Calculated properties

- Hg4Cd2Se3S3 [P1], -1% biaxial strain in the (010) plane: hybrid DFT (HSE06) computed smallest direct gap 0.650 eV, energy relative to the unstrained cell 1.667 meV/atom, mean in-plane stress, positive in tension -0.880 GPa
- Ni2PdPtFe4 [Cmmm], at 5 GPa: DFT (LDA) density of states within about 0.2 eV of the Fermi level 0.704 states/eV per atom, spin polarisation near the Fermi level -18.88 %, largest spin moment on one atom 2.567 μB, orbital moment of the most magnetic element 0.057 μB
- CaSbSe3 [R-3]: PBE0-1/3 computed band gap 3.36 eV
- LiLa2RuO6 [C2/m], -2.4% biaxial strain in the (001) plane: hybrid DFT (HSE06) net magnetic moment 0.30 μB per atom